Calculations on a freestanding (001)-oriented HfO2 thin film 6 cation layers thick, cut from the ferroelectric orthorhombic Pca2_1 phase (polar axis ∥ c, H2O adsorbed on both sides (1 per side per 26 Å² cell), the positive side losing 1 H⁺ per cell to the negative side) with r²SCAN+rVV10 (remark: not checked against measurements; sensitive to the arrangement of H; the k-mesh can miss a band edge) yield an electron affinity of the P+ face measured from the bulk E_C of 1.94 eV and an E_ea relative to the bulk conduction-band edge (negatively polarised face) of 0.70 eV.

With HSE06 on r²SCAN+rVV10 geometries, we obtain for a free-standing (001) film of 6 cation layers cut from polar orthorhombic (Pca21) ZrO2 (polar axis c, 1×2 cell, with 2 × (OH⁻ added on the positive face and H⁺ added on the negative face) per 53 Å² cell) (remark: not checked against measurements; sensitive to the arrangement of H; the k-mesh can miss a band edge) an electron affinity of the P+ face measured from the bulk E_C of 1.98 eV and an E_ea relative to the bulk conduction-band edge (negatively polarised face) of 0.98 eV.